Simulation summary

According to r²SCAN, orthorhombic Ag2SrGeS4 (space group I222, No. 23) has a density-of-states mass of the electrons of 0.284 mₑ, an electron mass in the lightest direction of 0.198 mₑ, an electron mass in the heaviest direction of 0.447 mₑ, an electrons' distance to the next band at their edge of 1.61 eV, a density-of-states mass of the holes of 0.48 mₑ and a hole mass in the lightest direction of 0.346 mₑ.

At the r2SCAN+rVV10 level, orthorhombic AgMgVO4 (space group Pnma, No. 62) shows a magnetic moment of 0.00 μB per atom.

According to r2SCAN+rVV10, orthorhombic tin(II) oxide (space group Iba2, No. 45) has a formation energy of -1.40 eV per atom. When SnO (romarchite, P4/nmm) is measured, the formation enthalpy is -1.481 eV/atom.

According to GGA-PBEsol, rhombohedral AISe (space group R-3m, No. 166) has a coherence length without defects of 86 nm, a product of λ and the phonons' mean square energy of 95 meV², a spread of the superconducting gap over the Fermi surface of 82 %, a London penetration depth without defects of 81 nm and a logarithmic mean energy of the phonons that couple of 9.1 meV.

At the HSE06+D3 level, monoclinic SrCaSe2S2 (space group C2, No. 5) shows a computed least direct gap of 2.88 eV and a density of 4.20 g/cm³.

According to r²SCAN, B2 AuZn (space group Pm-3m, No. 221) has a share of sunlight that a flat surface absorbs of 18 %, a plasmonic quality −ε1/ε2 at 555 nm of 1.00, a reflectance at 555 nm of 69 %, a transmittance of daylight through a film 10 nm thick of 28 % and a contrast of the reflectance between polarisations at 555 nm of 0 points.

At the r²SCAN level, rhombohedral Ba2CuHg (space group R3m, No. 160) shows a volume of 40.7 Å³ per atom.

At the r2SCAN+rVV10 level, tetragonal Mg3InS4 (space group P4/mmm, No. 123) shows a least plasma energy over polarisations of 0.23 eV, a share of sunlight that a flat surface absorbs of 61 %, a plasmonic quality −ε1/ε2 at 633 nm of 0.00, a reflectance at 633 nm of 9 %, a transmittance of daylight through a film 10 nm thick of 89 % and a contrast of the reflectance between polarisations at 633 nm of 23 points.

According to HSE, rhombohedral LaHI2 (space group R3m, No. 160) has a computed band gap of 4.01 eV.

According to r²SCAN, cubic SrPtP (space group P2_13, No. 198) has a volume of 21.8 Å³ per atom.

According to r²SCAN, BaPtAs (space group P-6m2) has a resistivity at 300 K of a square wire 8 nm wide in r2SCAN of 47.2 μΩ cm.

At the r²SCAN level, Mg2Ir5GaB2 (space group P4/mbm) shows a width of the hyperbolic range of photon energy of 0.00 eV, a chroma C* of 2, a lightness L* of 72, a redness a* of 2, a yellowness b* of -1 and a least plasma energy over polarisations of 3.98 eV.

According to r2SCAN+rVV10, orthorhombic sodium metathioantimonite (space group Fdd2, No. 43) has a formation energy of -0.80 eV per atom.

According to r²SCAN, tetragonal Ru2GaAl2 (space group I4/mmm, No. 139) has a magnetic moment of 0.00 μB per atom.

According to r2SCAN+rVV10, triclinic Ca2VN3 (space group P-1, No. 2) has a density of 3.45 g/cm³, an energy above competing phases of 77 meV/atom and a cohesive energy of 5.35 eV/atom.

According to r²SCAN, cubic PrPd2Sn (space group Fm-3m, No. 225) (remark: 4f moments left out) has a magnetic moment of 0.00 μB per atom.

At the rev-vdW-DF2 level, orthorhombic Ga2AsSeBr (space group Pmn2_1, No. 31) shows a magnetic moment of 0.00 μB per atom.

According to r2SCAN+rVV10, rhombohedral Y2GeI2 (space group R-3m, No. 166) has a formation energy of -1.45 eV per atom.

According to r²SCAN, hexagonal Na2LiP (space group P6_3/mmc, No. 194) has a density of 1.74 g/cm³, an energy above competing phases of -2 meV/atom and a cohesive energy of 2.36 eV/atom.

At the r2SCAN+rVV10 level, tetragonal Ba4Sb5Br2 (space group I4/mmm, No. 139) shows a density of 5.69 g/cm³, an energy above competing phases of 69 meV/atom, a cohesive energy of 3.72 eV/atom and a states at Fermi level of 0.46 per eV per atom.

At the GGA-PBE level, cubic TiMo (space group Fd-3m, No. 227) shows a density of 7.46 g/cm³, an energy above competing phases of 25 meV/atom, a cohesive energy of 5.86 eV/atom and a states at Fermi level of 1.69 per eV per atom.

At the r²SCAN level, rhombohedral Na2BaSrH6 (space group R3, No. 146) shows a magnetic moment of 0.00 μB per atom.

According to the Bethe-Salpeter equation (on r2SCAN's bands), orthorhombic MgInCl3 (space group Pnma, No. 62) has a binding energy of the lowest singlet exciton by the Bethe-Salpeter equation of 0.463 eV, a height of the first bright exciton above the lowest singlet of 0.000 meV, a separation of the lowest singlet from the first that isn't dark of 0.000 meV, a total oscillator strength of the first bright exciton of 1.30 per nm³ and a best-polarised oscillator strength of the first bright exciton of 3.9 per nm³.

At the r2SCAN+rVV10 level, rhombohedral Ba(BH4)Br (space group R3m, No. 160) shows a lowest optical vibration at Γ of 103 cm⁻¹, a highest vibration at Γ, with the longitudinal shift of 2404 cm⁻¹ and a mean frequency of the polar vibrations of 116 cm⁻¹.